Calculated properties

r2SCAN+rVV10 predicts that TcCsBr6 [C2/m, No. 12] has a free-carrier plasma frequency of 1.14 eV, a root-mean-square Fermi velocity of 1.75 ×10⁵ m/s, a ρλ of 75.4 ×10⁻¹⁶ Ω m², a lowest plasma frequency ωp of 0.52 eV, a highest plasma frequency ωp in any direction of 1.62 eV and a ρ × λ (best axis) of 39.5 ×10⁻¹⁶ Ω m².
r²SCAN predicts that Ga2Zn2Au2Y [R-3m, No. 166] has a free-carrier plasma frequency of 5.58 eV, a root-mean-square Fermi velocity of 8.20 ×10⁵ m/s, a ρλ of 13.5 ×10⁻¹⁶ Ω m², a lowest plasma frequency ωp of 4.58 eV, a highest plasma frequency ωp in any direction of 6.02 eV and a ρ × λ (best axis) of 11.7 ×10⁻¹⁶ Ω m².
r²SCAN gives Pt2FeTa [P4/mmm, No. 123] a free-carrier plasma frequency of 3.47 eV, a root-mean-square Fermi velocity of 3.37 ×10⁵ m/s, a ρλ of 14.4 ×10⁻¹⁶ Ω m², a lowest plasma frequency ωp of 2.78 eV, a highest plasma frequency ωp in any direction of 3.77 eV and a ρ × λ (best axis) of 12.6 ×10⁻¹⁶ Ω m².
r²SCAN gives Ga2In5Mg [I4/mmm, No. 139] a free-carrier plasma frequency of 8.84 eV, a root-mean-square Fermi velocity of 12.6 ×10⁵ m/s, a ρλ of 8.35 ×10⁻¹⁶ Ω m², a lowest plasma frequency ωp of 8.56 eV, a highest plasma frequency ωp in any direction of 9.38 eV and a ρ × λ (best axis) of 7.39 ×10⁻¹⁶ Ω m².
r²SCAN predicts that Zn6AgCu2 [C2/m, No. 12] has a free-carrier plasma frequency of 7.30 eV, a root-mean-square Fermi velocity of 12.3 ×10⁵ m/s, a ρλ of 11.9 ×10⁻¹⁶ Ω m², a lowest plasma frequency ωp of 7.07 eV, a highest plasma frequency ωp in any direction of 7.46 eV and a ρ × λ (best axis) of 11.5 ×10⁻¹⁶ Ω m².
r²SCAN predicts that VNbC2 [R-3m, No. 166] has a free-carrier plasma frequency of 4.71 eV, a root-mean-square Fermi velocity of 4.63 ×10⁵ m/s, a ρλ of 10.8 ×10⁻¹⁶ Ω m², a lowest plasma frequency ωp of 4.65 eV, a highest plasma frequency ωp in any direction of 4.73 eV and a ρ × λ (best axis) of 10.7 ×10⁻¹⁶ Ω m².
r²SCAN predicts that HoB2 [P6/mmm] has a free-carrier plasma frequency of 5.42 eV, a root-mean-square Fermi velocity of 6.88 ×10⁵ m/s, a ρλ of 11.7 ×10⁻¹⁶ Ω m², a lowest plasma frequency ωp of 5.05 eV, a highest plasma frequency ωp in any direction of 5.60 eV and a ρ × λ (best axis) of 10.7 ×10⁻¹⁶ Ω m².
r²SCAN predicts that Ni5Cr [P-62m, No. 189] has a free-carrier plasma frequency of 3.15 eV, a root-mean-square Fermi velocity of 2.24 ×10⁵ m/s, a ρλ of 12.7 ×10⁻¹⁶ Ω m², a lowest plasma frequency ωp of 2.82 eV, a highest plasma frequency ωp in any direction of 3.30 eV and a ρ × λ (best axis) of 11.6 ×10⁻¹⁶ Ω m².
r²SCAN gives RhZr4Ge [I422, No. 97] a free-carrier plasma frequency of 2.74 eV, a root-mean-square Fermi velocity of 2.73 ×10⁵ m/s, a ρλ of 20.1 ×10⁻¹⁶ Ω m², a lowest plasma frequency ωp of 1.80 eV, a highest plasma frequency ωp in any direction of 4.02 eV and a ρ × λ (best axis) of 10.6 ×10⁻¹⁶ Ω m².
r²SCAN predicts that ZnTa4Ge [P4/mcc, No. 124] has a free-carrier plasma frequency of 3.49 eV, a root-mean-square Fermi velocity of 3.83 ×10⁵ m/s, a ρλ of 16.2 ×10⁻¹⁶ Ω m², a lowest plasma frequency ωp of 2.70 eV, a highest plasma frequency ωp in any direction of 4.68 eV and a ρ × λ (best axis) of 9.48 ×10⁻¹⁶ Ω m².
r²SCAN predicts that Co2La2Cl [P-6m2, No. 187] has a free-carrier plasma frequency of 2.13 eV, a root-mean-square Fermi velocity of 2.81 ×10⁵ m/s, a ρλ of 33.7 ×10⁻¹⁶ Ω m², a lowest plasma frequency ωp of 1.11 eV, a highest plasma frequency ωp in any direction of 2.49 eV and a ρ × λ (best axis) of 26.0 ×10⁻¹⁶ Ω m².
r²SCAN gives In2Yb [P63/mmc, No. 194] a free-carrier plasma frequency of 2.42 eV, a root-mean-square Fermi velocity of 4.51 ×10⁵ m/s, a ρλ of 40.2 ×10⁻¹⁶ Ω m², a lowest plasma frequency ωp of 1.74 eV, a highest plasma frequency ωp in any direction of 2.70 eV and a ρ × λ (best axis) of 33.4 ×10⁻¹⁶ Ω m².
r²SCAN predicts that MgGa12Al6 [R-3m] has a free-carrier plasma frequency of 5.85 eV, a root-mean-square Fermi velocity of 8.21 ×10⁵ m/s, a ρλ of 12.6 ×10⁻¹⁶ Ω m², a lowest plasma frequency ωp of 4.51 eV, a highest plasma frequency ωp in any direction of 6.42 eV and a ρ × λ (best axis) of 10.8 ×10⁻¹⁶ Ω m².
r²SCAN gives Sc2FeGeC [P4/mmm] a free-carrier plasma frequency of 2.75 eV, a root-mean-square Fermi velocity of 3.98 ×10⁵ m/s, a ρλ of 27.2 ×10⁻¹⁶ Ω m², a lowest plasma frequency ωp of 2.41 eV, a highest plasma frequency ωp in any direction of 2.91 eV and a ρ × λ (best axis) of 23.9 ×10⁻¹⁶ Ω m².
r2SCAN+rVV10 gives SrBi2Cu2O4Se2 [I4/mmm] a free-carrier plasma frequency of 2.49 eV, a root-mean-square Fermi velocity of 2.80 ×10⁵ m/s, a ρλ of 25.3 ×10⁻¹⁶ Ω m², a lowest plasma frequency ωp of 0.58 eV, a highest plasma frequency ωp in any direction of 3.02 eV and a ρ × λ (best axis) of 17.4 ×10⁻¹⁶ Ω m².
r²SCAN predicts that SrMgAl [Imma] has a free-carrier plasma frequency of 4.65 eV, a root-mean-square Fermi velocity of 6.14 ×10⁵ m/s, a ρλ of 14.8 ×10⁻¹⁶ Ω m², a lowest plasma frequency ωp of 3.96 eV, a highest plasma frequency ωp in any direction of 5.54 eV and a ρ × λ (best axis) of 11.3 ×10⁻¹⁶ Ω m².